| crystal | space group | method | mean atomic volume [Å3/atom] |
|---|---|---|---|
| LiNaHgF6 | P312 | HSE06 hybrid DFT | 13.1 |